{"formula": "Zr3Ag3S8", "sg": "R-3m", "case": "Sn substituting for Zr, 1 in 6", "xc": "PBEsol", "substitution energy [eV]": 3.58}
{"formula": "WMo3Se4Te4", "sg": "Pmm2", "case": "Ta substituting for Mo (site 3 of 3), 1 in 6", "xc": "LDA", "remark": "doubtful: it includes the strain energy of another functional's geometry", "substitution energy [eV]": -0.05}
{"formula": "δ′-NbN", "sg": "P6₃/mmc", "case": "substitutional Pd on the Nb site, 1 out of 18", "xc": "r2SCAN+D3(BJ)-ATM", "substitution energy [eV]": 4.14}
{"formula": "Mo₂W₂Ta", "sg": "R3̄m", "case": "substitutional Hf on the W site, 1 out of 14", "xc": "PBEsol", "remark": "doubtful", "substitution energy [eV]": 0.11}